First-principles data

When HfRhSi$_{2}$ (No. 63) is calculated with DFT (r2SCAN), the formation energy is -0.75 eV/atom.
When K$_{2}$Au$_{3}$ (No. 71) is calculated with DFT (r2SCAN), the resistivity times mean free path along worst axis is 60.3 ×10⁻¹⁶ Ω m².